First-principles data

YBrCl₄ [P2₁, No. 4], species: Cl2, start: crystal by r2SCAN+rVV10 (remark: the crystal is unstable) => reaction energy for Cl₂ evolution 0.43 eV per molecule